GaAs [F-43m], under a constant hydrostatic pressure of 4 GPa, in shear on (111) along [11-2], other stresses relaxed, stress and strain counted from the hydrostatic state by r2SCAN meta-GGA → d(Ga–As) of the most stretched bond at shear strain γ = 0% 2.415 angstrom, d(Ga–As) of the most stretched bond at shear strain γ = 1.4% 2.418 angstrom, d(Ga–As) of the most stretched bond at shear strain γ = 3.5% 2.422 angstrom, d(Ga–As) of the most stretched bond at shear strain γ = 7% 2.428 angstrom, d(Ga–As) of the most stretched bond at shear strain γ = 10.5% 2.434 angstrom, d(Ga–As) of the most stretched bond at shear strain γ = 14% 2.441 angstrom